DFT results

DFT-HSE06 run on rhombohedral NaInS₂ (R3̄m), carriers: holes finished: minimum vertical separation between the two highest valence bands near the VBM (HSE06) = 0.04 eV
DFT-HSE06 run on monoclinic Cu₂In₂SeS₃ (C2), carriers: holes finished: minimum vertical separation between the two highest valence bands near the VBM (HSE06) = 0.01 eV